Task: estimate the HSE result for ScNaV2O7 [C2].
Answer: theoretical band gap 4.78 eV

Experiment gives unstrained Si (phase not stated) a smallest direct gap of 3.4 eV (4.2 K, at the Γ point).
Q: What does vdW-DF3-opt1 give for hexagonal diamond Si [P63/mmc, #194] (+2.25% [11-20]/[0001] shear strain)?
A: The theoretical smallest direct gap is 0.994 eV.

Task: estimate the r2SCAN-L result for BaCrSe3 [Pm-3m, #221] (same cell size and shape as BaMoSe3).
Answer: net magnetic moment 0.57 μB per atom

Task: estimate the TASK result for Ba3HfMn2O9 [P-3m1, #164] (+4.5% [0001]/[11-20] shear strain).
Answer: largest spin moment on one atom 3.079 μB

Q: What does r²SCAN give for Zr5Zn4Al [P4/mmm, #123]?
A: The density of states within about 0.2 eV of the Fermi level is 0.528 states/eV per atom.

Q: What does GGA-PBEsol give for ordered Sc2Te0.75Se0.25 [Amm2, #38]?
A: The lattice constant a is 5.673 Å, the lattice constant b is 5.673 Å, the lattice constant c is 15.77 Å, the density is 5.376 g/cm³ and the mean distance to the nearest neighbour is 2.850 Å.

Task: estimate the rev-vdW-DF2 result for Hf3VSe7Te [P3m1, #156].
Answer: volume 24.4 Å³ per atom

Q: What does r2SCAN-L give for HfCrPt6 [P4/mmm, #123]?
A: The density of states within about 0.2 eV of the Fermi level is 0.959 states/eV per atom, the spin polarisation near the Fermi level is 43.49 % and the largest spin moment on one atom is 3.293 μB.

Task: estimate the WC result for Zr3TaSn2 [P-3m1, #164] (remark: doubtful: it includes the strain energy of another functional's geometry).
Answer: formation energy -0.39 eV per atom

Q: What does SevenNet-0 (machine-learned potential) give for Ba2RuCdN [P4/mmm]?
A: The volume is 28.6 Å³ per atom.

Task: estimate the HSE result for Ba2Li2HfS5 [C2/m, #12].
Answer: volume 23.3 Å³ per atom

Task: estimate the r²SCAN result for Sc4TiCd5 [P4/mmm, #123].
Answer: density of states within about 0.2 eV of the Fermi level 0.779 states/eV per atom, spin polarisation near the Fermi level 3.24 % and largest spin moment on one atom 1.145 μB

Q: What does r2SCANh give for RuAgF6 [P-31c, #163]?
A: The theoretical band gap is 1.64 eV.

Q: What does r²SCAN give for CsAuBr2 [P4/nmm, #129]?
A: The volume is 35.2 Å³ per atom.

Q: What does r²SCAN give for IrRhCoCu [P3m1, #156]?
A: The theoretical band gap is 0.00 eV.

Q: What does AM05 give for Ba3LaZn4 [P4/mmm, #123]?
A: The theoretical band gap is 0.00 eV.

Task: estimate the GGA-PBEsol result for NbNi6Ge6 [P6/mmm, #191].
Answer: formation energy -0.37 eV per atom

Q: What does r2SCANh give for MgK2SiTeSe3 [Cm, #8] (same cell size and shape as MgTl2SiTeSe3)?
A: The theoretical band gap is 3.17 eV.

Q: What does SCAN give for SnGeSSe [P21/m, #11] (+2% (001) biaxial strain, out-of-plane dimension fixed)?
A: The theoretical smallest direct gap is 1.404 eV.

Q: What does GGA-PBEsol give for Cu2Au6In [Immm, #71]?
A: The formation energy is -0.06 eV per atom.

Q: What does GGA-PBEsol give for In7P6Sb [R3m, #160]?
A: The formation energy is -0.16 eV per atom.

Q: What does r²SCAN give for SrMoS4 [I41/amd, #141] (+4.5% isotropic strain within the (001) plane)?
A: The mean electron effective mass is 0.66 electron masses.

Task: estimate the PET-OMat-S (machine-learned potential) result for ScTiCo2 [P4/mmm, #123].
Answer: shear modulus (Hill average) 51.10 GPa, Young's modulus (Hill average) 135.5 GPa, elastic constant C11 189.5 GPa, elastic constant C12 89.44 GPa, elastic constant C13 105.3 GPa and elastic constant C33 188.7 GPa

Q: What does MACE-MPA-0 (machine-learned potential) give for BaAgBiS3 [P21/m, #11] (remark: without LO-TO splitting)?
A: The highest zone-center phonon frequency is 261 cm⁻¹.